First-principles data

When Nb5Ba3O14N in No. 3 is calculated with r²SCANh, the calculated bandgap is 2.3 eV.

When Zn2Ga3N4 in Pbam is calculated with HSE06, the calculated bandgap is 1.2 eV.

When the barium lead titanium oxide BaPbTi2O6 in No. 156 is calculated with r2SCAN, the calculated bandgap is 2.7 eV.

We ran r2SCAN on the dysprosium iron boride DyFeB4 in No. 10 (remark: 4f levels left out) and found that its calculated bandgap is 0.0 eV.

We ran evGW0 on Ga6TeSe4S4 in No. 59 and found that its calculated bandgap is 2.2 eV.

We ran G0W0 with spin-orbit coupling on BiMgCdAlTe2 in R3m and found that its calculated bandgap is 0.6 eV.

We ran HSE06 on Ta3HgO7F3 in No. 38 and found that its calculated bandgap is 1.9 eV.

We ran DD-r²SCANH with spin-orbit coupling on ordered ZnTe0.8Se0.2 in No. 156 and found that its calculated bandgap is 1.5 eV.

We ran HSE06 on ordered TlSe0.5S0.5 in No. 127 and found that its calculated bandgap is 0.8 eV.

We ran HSE06 on the strontium tin selenide Sr4Sn2Se9 in No. 55 and found that its calculated bandgap is 1.6 eV.

When Cu3HgZn2GaSiTe8 in P2 is calculated with HSE06, the calculated bandgap is 1.1 eV.

When Hf4Cr3K2Si3O24 in No. 5 is calculated with PBE0, the calculated bandgap is 3.9 eV.

When Ga2MgSiAs4 in No. 82 is calculated with HSE06, the calculated bandgap is 1.4 eV.

We ran r2SCAN on Na9Sr(CN2)5(N3) in P4/mmm and found that its calculated bandgap is 3.4 eV.

When the mercury beryllium telluride HgBeTe2 in No. 122 is calculated with r²SCAN+rVV10, the calculated bandgap is 1.5 eV.

We ran r²SCAN+rVV10 on half-Heusler TiFeTe and found that its calculated bandgap is 1.3 eV.